Computed values

At the DFT-PBEsol level, Hf2CSb (space group P6_3/mmc) shows a wavenumber of the lowest-lying optical phonon at the Brillouin zone centre (negative if imaginary) of 59.12 cm-1.